First-principles data

## Tm-doped, O-deficient tetragonal HfO$_2$ (P42/nmc) with Tm on 6.25% of cation sites and compensating vacancies on 1.56% of O sites, 0 GPa, Hf$_{30}$Tm$_2$O$_{63}$ quasirandom supercell, single configuration
r2SCAN+rVV10 results
effective coordination number of Tm: 7.7
mean bond length of Tm: 2.298 Å
effective coordination number of Hf: 6.7
mean bond length of Hf: 2.142 Å
effective coordination number of O: 3.4
mean bond length of O: 2.150 Å